Calculated properties

WTi2O6 in P-31m by HSE → net spin moment 0.22 μB per atom
WNi2, slab cut parallel to the (110) plane, ~11 Å thick ({111} of the parent cubic lattice), outermost Ni replaced by Fe by GGA-PBEsol → net spin moment 0.42 μB per atom
BaMn2Bi2 (101) in I4/mmm, film thickness 8.6 Å by GGA-PBEsol (remark: not the ground state) → net spin moment 1.50 μB per atom
TaTi2O6 (11-20) in P-31m, film thickness 5.0 Å by GGA-PBEsol → net spin moment 0.11 μB per atom
L12 DyAl3 (111), film thickness 9.7 Å by GGA-PBEsol → net spin moment 1.21 μB per atom
MnAl4 (110) in I4/m, film thickness 4.4 Å by TASK → net spin moment 0.72 μB per atom
gadolinium scandate in Pnma by r²SCAN → net spin moment 1.40 μB per atom
TmSeO3Cl (010) in Pnma, film thickness 6.9 Å by GGA-PBEsol → net spin moment 0.33 μB per atom
EuCl2 in Pnma, (010) surface, 6.6 Å film by GGA-PBEsol → net spin moment 2.33 μB per atom
arsenopyrite-type FeAsTe (110), film thickness 8.2 Å by EV93 → net spin moment 0.59 μB per atom
RhNi3, (100) film, about 8 Å thick ({0001} on the underlying hexagonal axes), with Co for the outermost Ni by HSE → net spin moment 1.40 μB per atom
Nb5Cr4Fe (101) in P4/mmm, film thickness 6.0 Å by r2SCAN+rVV10 → net spin moment 0.89 μB per atom